First-principles data

Rb4HfSe4 (rubidium hafnium selenide) [No. 215]
functional: MACE-MPA-0 (machine-learned potential)
remark: without LO-TO splitting
highest Γ-point phonon frequency: 216 cm⁻¹